Within MS-B86bl, a neutral vacancy on the titanium sublattice in TiZn2O4 (Fd-3m) (28-site supercell, all Δμ = 0 relative to the elemental phases) (remark: doubtful: it includes the strain energy of another functional's geometry) is found to have a formation energy of 13.11 eV. Within PET-OMat-S (machine-learned potential), a neutral Sn-on-Si antisite (site 7 of 7) in Sn8Si7C (P1) (32-atom cell, from the pure elements) is found to have a formation energy of 0.31 eV. A neutral vacancy on the selenium sublattice (site 1 of 2) in Cu3K2Se4O12 (P-1) (42-site supercell, all Δμ = 0 relative to the elemental phases) was studied in hybrid DFT (HSE06) (remark: doubtful: it includes the strain energy of another functional's geometry), where its formation energy equals 4.78 eV. A neutral vacancy on the silver sublattice in Al2AuAgO4 (P-6m2) (32-site supercell, all Δμ = 0 relative to the elemental phases) was studied in SevenNet-l3i5+D3(BJ) (machine-learned potential), where its formation energy equals 0.52 eV. A neutral vacancy on the cesium sublattice in Pb2Cs2STe2 (C2/m) (28-site supercell, all Δμ = 0 relative to the elemental phases) was studied in DFT (r2SCAN), where its formation energy equals 2.55 eV. Within PET-MAD-S 1.6 (machine-learned potential), neutral nitrogen at an interstitial site in Ga6RhY2 (P-3) (27-site supercell, all Δμ = 0 relative to the elemental phases) is found to have a formation energy of 0.05 eV. Within r2SCAN+D3(BJ), a neutral vacancy on the sulfur sublattice (site 1 of 2) in ordered SnS0.5Se1.5 (P3m1) (36-site supercell, all Δμ = 0 relative to the elemental phases) is found to have a formation energy of 1.64 eV. Within SevenNet-0 (machine-learned potential), a neutral Ca vacancy in CaNiCuSi2 (I-4m2) (25-atom cell, from the pure elements) is found to have a formation energy of 2.91 eV. A neutral H interstitial in SrCa2CuF8 (P-1) (36-atom cell, from the pure elements) was studied in r2SCAN+D3(BJ)-ATM, where its formation energy equals 0.16 eV. A neutral vacancy on the gallium sublattice (site 2 of 3) in Ga6PAs5 (P-4m2) (24-site supercell, all Δμ = 0 relative to the elemental phases) was studied in PET-MAD-S 1.6 (machine-learned potential), where its formation energy equals 3.67 eV. A neutral rhodium-on-hafnium antisite in Ni2Rh3Hf3B (P-62m) (27-site supercell, all Δμ = 0 relative to the elemental phases) was studied in BEEF-vdW (remark: doubtful: it includes the strain energy of another functional's geometry), where its formation energy equals 1.22 eV. Within optB88-vdW, a neutral Ge vacancy (site 2 of 3) in Sn4Ge3Si5 (Pm) (24-atom cell, from the pure elements) (remark: doubtful: it includes the strain energy of another functional's geometry) is found to have a formation energy of 0.93 eV.